Simulation summary

crystal & space group & method & crystallographic density D$_x$ [g/cm3] & average nearest-neighbor distance [Å] & cell parameter a [Å] & unit-cell parameter b [Å] & c-axis lattice parameter [Å] & conventional unit-cell parameter β [°] \\
\hline
PbTiGeO5 & C2/c & HSE06 & 6.504 & 1.870 & 6.891 & 9.118 & 7.266 & 114.2 \\